{"formula": "a-InGaZnO₄ (low density, 5.24 g/cc)", "case": "O atom (bonded to 2 In and 2 Zn; 2.68 Å from the defect) at an O vacancy holding one H (charge -1; as H on metal; the missing O was bonded to 1 In, 1 Ga and 1 Zn; nearest metals In at 1.5 Å, Ga at 1.7 Å, Zn at 1.9 Å, Zn at 3.4 Å and Zn at 3.4 Å)", "xc": "DFT-r2SCAN", "remark": "not checked against measurements; a learned potential made the glass; metals trap two of the electrons, and in HSE06 such forms are almost never as stable as charge +1; without the cell's charged background, about 0.2 eV higher per unit of positive charge; with the core hole its sign may differ", "ΔE_B(O 1s, initial state) with respect to the pristine-film O average [eV]": -0.18, "initial-state O 1s core-level binding energy shift relative to the same atom in the defect-free structure [eV]": 0.02}